Simulation summary

r2SCAN+rVV10 predicts that tetragonal BaIr₂Ge₂ (I4/mmm) has a calculated band gap Eg of 0.0 eV.

r2SCAN, from the Fermi surface gives tetragonal VFeCo₂ (P4/mmm) an average plasma frequency ωp of 4.78 eV.